Simulation summary

At the PET-OMat-S (machine-learned potential) level, hexagonal yttrium copper phosphide (YCuP) in P-6m2, hexagonal shows a formation energy of -1.0 eV/atom. At the DFT-HSE06 level, Ir21Al2Cd in Immm (remark: doubtful: it includes the strain energy of another functional's geometry) shows a formation energy of -0.2 eV/atom.